Calculated properties

Crystal & Space group & Case & Method & Strain-induced change in total energy [meV/atom] & ⟨σ$_∥$⟩ (tension positive) [GPa] \\
\hline
Bi$_2$Te$_2$S & R$\bar{3}$m, #166 & biaxial ε$_∥$ = +1.2%, (0001) plane & PET-OMAD-S+D3(BJ) (machine-learned potential) & 1.657 & 0.737 \\